With r2SCAN + spin-orbit coupling, we obtain for holes in SrPo (space group Fm-3m) a Seebeck coefficient at 600 K (doping 1e+18 per cm³) of 512 μV/K, a Seebeck coefficient at 600 K (doping 1e+19 per cm³) of 317 μV/K, a Seebeck coefficient at 600 K (doping 1e+20 per cm³) of 141 μV/K and a Seebeck coefficient at 600 K (doping 1e+21 per cm³) of 44 μV/K.
With HSE06 + spin-orbit coupling, we obtain for electrons in CuSnIrS4 (space group Imma) a Seebeck coefficient at 600 K (doping 1e+18 per cm³) of -489 μV/K, a Seebeck coefficient at 600 K (doping 1e+19 per cm³) of -295 μV/K and a Seebeck coefficient at 600 K (doping 1e+20 per cm³) of -127 μV/K.
With r2SCAN + spin-orbit coupling, we obtain for electrons in CaNbO$_{2}$N (space group Pmc2$_{1}$, #26) a Seebeck coefficient at 600 K (doping 1e+18 per cm³) of -740 μV/K, a Seebeck coefficient at 600 K (doping 1e+19 per cm³) of -542 μV/K, a Seebeck coefficient at 600 K (doping 1e+20 per cm³) of -345 μV/K and a Seebeck coefficient at 600 K (doping 1e+21 per cm³) of -156 μV/K.
With r2SCAN + spin-orbit coupling, we obtain for holes in Ag$_{2}$ZrTeO$_{6}$ (space group R$\bar{3}$, #148) a Seebeck coefficient at 600 K (doping 1e+18 per cm³) of 832 μV/K, a Seebeck coefficient at 600 K (doping 1e+19 per cm³) of 634 μV/K, a Seebeck coefficient at 600 K (doping 1e+20 per cm³) of 436 μV/K and a Seebeck coefficient at 600 K (doping 1e+21 per cm³) of 241 μV/K.
Calculations on electrons in CsBF$_{4}$ (space group Pnma, #62) with r2SCAN + spin-orbit coupling yield a Seebeck coefficient at 600 K (doping 1e+18 per cm³) of -506 μV/K, a Seebeck coefficient at 600 K (doping 1e+19 per cm³) of -310 μV/K and a Seebeck coefficient at 600 K (doping 1e+20 per cm³) of -133 μV/K.
With HSE06 + spin-orbit coupling, we obtain for electrons in BaAg$_{2}$SiTe$_{3}$Se (space group P1, #1) a Seebeck coefficient at 600 K (doping 1e+18 per cm³) of -452 μV/K, a Seebeck coefficient at 600 K (doping 1e+19 per cm³) of -267 μV/K and a Seebeck coefficient at 600 K (doping 1e+20 per cm³) of -103 μV/K.
Calculations on holes in Na3BiO(OH)4·2H2O (space group P-1) with r2SCAN + spin-orbit coupling (remark: The holes are so heavy that they may hop rather than move in bands, which the calculation assumes) yield a Seebeck coefficient at 600 K (doping 1e+18 per cm³) of 816 μV/K, a Seebeck coefficient at 600 K (doping 1e+19 per cm³) of 618 μV/K, a Seebeck coefficient at 600 K (doping 1e+20 per cm³) of 419 μV/K and a Seebeck coefficient at 600 K (doping 1e+21 per cm³) of 219 μV/K.
With HSE06 + spin-orbit coupling, we obtain for electrons in Ca2ZnO3 (space group Cmc21) a Seebeck coefficient at 600 K (doping 1e+18 per cm³) of -471 μV/K, a Seebeck coefficient at 600 K (doping 1e+19 per cm³) of -277 μV/K and a Seebeck coefficient at 600 K (doping 1e+20 per cm³) of -108 μV/K.
With r2SCAN + spin-orbit coupling, we obtain for holes in K$_{2}$AgP (space group Cmcm, #63) (remark: The undoped crystal's own electrons and holes change the coefficient by 10 μV/K or more up to 10¹⁸ per cm³ at 900 K, and the second set's often at heavier doping and lower temperature too. Those values hang on the gap, and on giving electrons and holes the same relaxation time. r2SCAN usually makes a gap too narrow. HSE06 gives these bands a gap of 1.83 eV) a Seebeck coefficient at 600 K (doping 1e+18 per cm³) of 777 μV/K, a Seebeck coefficient at 600 K (doping 1e+19 per cm³) of 579 μV/K, a Seebeck coefficient at 600 K (doping 1e+20 per cm³) of 382 μV/K and a Seebeck coefficient at 600 K (doping 1e+21 per cm³) of 191 μV/K.
Calculations on holes in KLiSi$_{2}$O$_{5}$ (space group P2$_{1}$, #4) with r2SCAN + spin-orbit coupling (remark: The holes are so heavy that they may hop rather than move in bands, which the calculation assumes) yield a Seebeck coefficient at 600 K (doping 1e+18 per cm³) of 844 μV/K, a Seebeck coefficient at 600 K (doping 1e+19 per cm³) of 646 μV/K, a Seebeck coefficient at 600 K (doping 1e+20 per cm³) of 447 μV/K and a Seebeck coefficient at 600 K (doping 1e+21 per cm³) of 246 μV/K.
With r2SCAN + spin-orbit coupling, we obtain for holes in PdSeO3 (space group C2/m) (remark: The undoped crystal's own electrons and holes change the coefficient by 10 μV/K or more up to 10¹⁸ per cm³ at 600 K and up to 10¹⁹ at 900 K, and the second set's often at heavier doping and lower temperature too. Those values, of which some even have their sign reversed, hang on the gap, and on giving electrons and holes the same relaxation time. r2SCAN usually makes a gap too narrow. HSE06 gives these bands a gap of 2.18 eV) a Seebeck coefficient at 600 K (doping 1e+18 per cm³) of 502 μV/K, a Seebeck coefficient at 600 K (doping 1e+19 per cm³) of 529 μV/K, a Seebeck coefficient at 600 K (doping 1e+20 per cm³) of 334 μV/K and a Seebeck coefficient at 600 K (doping 1e+21 per cm³) of 144 μV/K.
Calculations on holes in AuGeAs (space group C2, #5) with HSE06 + spin-orbit coupling yield a Seebeck coefficient at 600 K (doping 1e+18 per cm³) of 422 μV/K, a Seebeck coefficient at 600 K (doping 1e+19 per cm³) of 351 μV/K, a Seebeck coefficient at 600 K (doping 1e+20 per cm³) of 181 μV/K and a Seebeck coefficient at 600 K (doping 1e+21 per cm³) of 77 μV/K.
Calculations on holes in chalcopyrite MgSnAs$_{2}$ with HSE06 + spin-orbit coupling yield a Seebeck coefficient at 600 K (doping 1e+18 per cm³) of 580 μV/K, a Seebeck coefficient at 600 K (doping 1e+19 per cm³) of 385 μV/K, a Seebeck coefficient at 600 K (doping 1e+20 per cm³) of 208 μV/K and a Seebeck coefficient at 600 K (doping 1e+21 per cm³) of 86 μV/K.
With HSE06 + spin-orbit coupling, we obtain for holes in BaY2O4 (space group Pnma) a Seebeck coefficient at 600 K (doping 1e+18 per cm³) of 766 μV/K, a Seebeck coefficient at 600 K (doping 1e+19 per cm³) of 568 μV/K, a Seebeck coefficient at 600 K (doping 1e+20 per cm³) of 370 μV/K and a Seebeck coefficient at 600 K (doping 1e+21 per cm³) of 180 μV/K.
Calculations on holes in GaRhF$_{6}$ (space group R$\bar{3}$, #148) with r2SCAN + spin-orbit coupling (remark: The holes are so heavy that they may hop rather than move in bands, which the calculation assumes) yield a Seebeck coefficient at 600 K (doping 1e+18 per cm³) of 867 μV/K, a Seebeck coefficient at 600 K (doping 1e+19 per cm³) of 668 μV/K, a Seebeck coefficient at 600 K (doping 1e+20 per cm³) of 470 μV/K and a Seebeck coefficient at 600 K (doping 1e+21 per cm³) of 269 μV/K.
With r2SCAN + spin-orbit coupling, we obtain for electrons in RhSbS$_{4}$ (space group C2/m, #12) (remark: The undoped crystal's own electrons and holes change the coefficient by 10 μV/K or more up to 10¹⁸ per cm³ at 900 K, and the second set's often at heavier doping and lower temperature too. Those values hang on the gap, and on giving electrons and holes the same relaxation time. r2SCAN usually makes a gap too narrow. HSE06 gives these bands a gap of 1.69 eV) a Seebeck coefficient at 600 K (doping 1e+18 per cm³) of -741 μV/K, a Seebeck coefficient at 600 K (doping 1e+19 per cm³) of -542 μV/K, a Seebeck coefficient at 600 K (doping 1e+20 per cm³) of -344 μV/K and a Seebeck coefficient at 600 K (doping 1e+21 per cm³) of -150 μV/K.